Computed values

Compound & Symmetry & System & Method & Result & expt. \\
\hline
B2 TiNi & Pm$\bar{3}$m & - & GW (G₀W₀@PBEsol) & density of states within about 0.2 eV of the Fermi level 1.218 states/eV per atom; mean Fermi velocity 3.671 10⁵ m/s & - \\
PtCu3 & Pm-3m & +3% uniaxial strain along [110] & rVV10 & density of states within about 0.2 eV of the Fermi level 0.449 states/eV per atom; energy relative to the unstrained cell 4.560 meV/atom; uniaxial stress, positive in tension 3.472 GPa & - \\
Ag2SnGeTe4 & Fmm2 & - & DFT-r2SCAN & density of states within about 0.2 eV of the Fermi level 0.056 states/eV per atom & - \\
TaPt$_3$ & Pm$\bar{3}$m & +2% biaxial strain in the (110) plane, other dimensions held & WC & density of states within about 0.2 eV of the Fermi level 1.332 states/eV per atom; mean Fermi velocity 2.415 10⁵ m/s; energy relative to the unstrained cell 23.66 meV/atom; mean in-plane stress, positive in tension 11.27 GPa & - \\
MnCo$_2$Tl$_3$ & P4/mmm & - & DFT-PBEsol & density of states within about 0.2 eV of the Fermi level 0.928 states/eV per atom; spin polarisation near the Fermi level -35.11 %; shear modulus (Hill average) 30.94 GPa; Young's modulus (Hill average) 83.57 GPa; elastic constant C11 128.0 GPa; elastic constant C12 72.80 GPa & - \\
AuInSb & I4mm & - & r2SCAN+SOC & density of states within about 0.2 eV of the Fermi level 0.447 states/eV per atom; mean Fermi velocity 8.179 10⁵ m/s & - \\
Zr4CuNi & I422 & - & DFT-r2SCAN & density of states within about 0.2 eV of the Fermi level 1.007 states/eV per atom; shear modulus (Hill average) 15.98 GPa; Young's modulus (Hill average) 45.87 GPa; elastic constant C11 154.9 GPa; elastic constant C12 120.7 GPa; elastic constant C13 95.36 GPa & - \\
Ti$_2$AlC MAX phase & P6$_3$/mmc & +4.5% biaxial strain in the (10-10) plane & r2SCAN+rVV10 & density of states within about 0.2 eV of the Fermi level 0.344 states/eV per atom & - \\
RuCo$_2$Ni & Cm & +4.5% biaxial strain in the (010) plane, other dimensions held & DFT-PBEsol & density of states within about 0.2 eV of the Fermi level 1.461 states/eV per atom; mean Fermi velocity 2.404 10⁵ m/s; spin polarisation near the Fermi level -26.02 %; largest spin moment on one atom 1.654 μB; mean in-plane stress, positive in tension 19.12 GPa & - \\
HfTa3V4 & Cmmm & on the lattice of HfTa3Nb4 & DFT-PBEsol & density of states within about 0.2 eV of the Fermi level 1.907 states/eV per atom & - \\
CaCu5-type YCo$_5$ & - & - & DFT-PBEsol & density of states within about 0.2 eV of the Fermi level 1.575 states/eV per atom; spin polarisation near the Fermi level -76.54 %; largest spin moment on one atom 1.459 μB & ordered moment = 1.74 μB (CaCu5 type, for Co, neutron diffraction) \\
Ti$_5$WRe$_4$ & P4/mmm & at 4 GPa & DFT (LDA) & density of states within about 0.2 eV of the Fermi level 0.944 states/eV per atom & - \\
V$_2$B & I4/mcm & at 5 GPa & DFT-HSE06 & density of states within about 0.2 eV of the Fermi level 0.385 states/eV per atom & - \\
CdAsI & P21/m & -3% biaxial strain in the (001) plane & r2SCAN+D3(BJ) & density of states within about 0.2 eV of the Fermi level 0.155 states/eV per atom; energy relative to the unstrained cell 9.249 meV/atom; mean in-plane stress, positive in tension -1.525 GPa & - \\
TiMoReS6 & P3m1 & at 1 GPa & rVV10 & density of states within about 0.2 eV of the Fermi level 0.450 states/eV per atom; spin polarisation near the Fermi level 30.87 %; largest spin moment on one atom 0.310 μB & - \\
FeGa & Pm$\bar{3}$m & - & DFT-r2SCAN & density of states within about 0.2 eV of the Fermi level 0.985 states/eV per atom; mean Fermi velocity 3.649 10⁵ m/s; spin polarisation near the Fermi level -72.66 %; largest spin moment on one atom 2.417 μB & - \\